Simulation summary

Crystal & Symmetry & Theory & Hydrogenic donor binding energy [meV] & Effective Bohr radius of a hydrogenic donor [Å] & Effective static dielectric constant seen by a point charge \\
\hline
HgCdSi$_2$As$_4$ & No. 7 & r2SCAN & 2.1 & 197.8 & 17.6 \\
LiInS$_2$ & No. 166 & r2SCAN+rVV10 & 19.1 & 17.1 & 21.5 \\
Hg$_2$Zn$_2$TeSe$_3$ & No. 5 & r2SCAN+rVV10 & 2.4 & 181.3 & 16.3 \\
Mg2Hg8SeS9 & P-4 & r2SCAN+rVV10 & 3.5 & 119.4 & 17.4 \\
LiHgZn$_3$InS$_6$ & No. 1 & r2SCAN & 36.3 & 20.9 & 9.5 \\
Mg2HfSe4 & P4122 & r2SCAN+rVV10 & 49.2 & 10.0 & 14.9 \\
Ag2MgTe2 & P-3m1 & r2SCAN+rVV10 & 7.7 & 43.6 & 21.2 \\
ZnIn$_2$Se$_4$ & No. 227 & r2SCAN+rVV10 & 5.0 & 98.1 & 14.6 \\
LiHgZnInSe$_2$S$_2$ & No. 1 & r2SCAN+rVV10 & 19.4 & 33.1 & 11.2 \\
chalcopyrite CuGaTe$_2$ & - & r2SCAN & 5.5 & 96.4 & 13.6 \\
PbO & No. 62 & r2SCAN+rVV10 & 6.9 & 38.3 & 28.8 \\
Ge$_2$Si & No. 138 & r2SCAN & 16.0 & 33.6 & 13.3 \\
NaLiMgSn$_2$Se$_4$ & No. 160 & r2SCAN+rVV10 & 8.0 & 28.1 & 32.3 \\
Cd3BeSe4 & P-43m & r2SCAN+rVV10 & 21.6 & 34.7 & 9.6 \\
CaCdGe2N4 & I-4 & r2SCAN & 19.5 & 30.1 & 12.3 \\
LiCa$_3$YMg$_3$SeS$_7$ & No. 160 & PBEsol & 37.4 & 12.7 & 15.0 \\